Within DD-PBE0, B substituting for Si at the Σ5 (210)[001] symmetric tilt grain boundary in diamond-cubic Si (q = 0, 1 solute atom per 0.99 nm²) (remark: not checked against measurements; a carrier is delocalized, so it depends on the cell's size; its electronic state is unsure) is found to have a segregation energy at the preferred site with respect to the substitutional position in bulk Si (negative = exothermic) of -0.15 eV.